Calculated properties

crystal & symmetry & system & functional & remark & result & measured \\
\hline
TiTaO4 & Pmc21 & - & PBEsol & - & largest atom-resolved magnetic moment 0.42 μB; μ_0M_s 0.15 T; absolute spin polarisation at the Fermi level 71 %; energy gain of the FM state over the most stable alternative spin configuration 6 meV per magnetic atom & - \\
Li2 Si1 Sr1 Te4 & I$\bar{4}$2m & - & r2SCAN+rVV10 & - & bulk modulus B 30 GPa & - \\
MgCdSb4 & F222 & temperature: 900, bands: hse06, carriers: electrons, doping: 19 & r2SCAN's bands fitted to HSE06's (with spin-orbit coupling) & - & HSE06+SOC band gap of the bands used 0.94 eV & - \\
orthorhombic CuGeO3 & Pmma & - & r2SCAN & - & density 5.03 g cm⁻³; energy above the lowest-energy combination of other phases 36 meV per atom; cohesive energy (E$_{coh}$) 4.62 eV per atom & density 5.1 g/cm³ (300 K) \\
MgVS2 & R-3m & temperature: 300, grain: 20, mass of: V, mass: 24.3 & Boltzmann equation in r2SCAN+rVV10, with V's mass set to 24.3 & without scattering by spins & phonon thermal conductivity along the b axis at T = 300 K from r²SCAN Boltzmann transport calculations with the mass of one atomic species modified 19.61 W/m-K; c-axis lattice thermal conductivity at 300 K from the Boltzmann transport equation in r2SCAN with the atomic mass of one element altered 18.19 W/m-K; average lattice thermal conductivity at 300 K for a grain size of 20 nm (BTE, r2SCAN, atomic mass of one element modified) 9.65 W/m-K & - \\
Ta$_5$MnFe$_6$Sb$_6$ & P-4m2, No. 115 & - & r2SCAN & - & formation energy from the elements -0.14 eV per atom & - \\
SrLaVO$_5$ & P2$_1$/c, No. 14 & - & r2SCAN & - & formation energy from the elements -3.29 eV per atom & - \\
(10-11)-oriented LiAl$_6$Si surface & R-3m, No. 166 & - & r2SCAN+rVV10 & - & electron work function 3.92 eV & - \\
LiVMoO6 & R3 & - & HSE06 & - & theoretical minimum direct band gap 4.00 eV & - \\
Li$_2$Zr$_3$N$_4$ & P-3m1, No. 164 & - & r2SCAN & - & minimum plasma energy over polarizations 0.62 eV; principal plasma energy ratio ħω_p,mid/ħω_p,max 1; solar absorption efficiency of a flat surface 62 %; luminous transmittance in daylight (10 nm film) 44 %; −ε$_1$/ε$_2$ at 633 nm 0.00; optical reflectivity at a wavelength of 633 nm 30 % & - \\
CrMnSi$_4$ & C222, No. 21 & - & r2SCAN & - & density 5.25 g cm⁻³; cohesive energy (E$_{coh}$) 4.42 eV per atom; density of states at the Fermi level 0.144 per eV per atom & - \\
KNiO$_2$ & P2$_1$2$_1$2$_1$, No. 19 & - & r2SCAN+U & - & magnetic moment per atom 0.00 μB per atom & - \\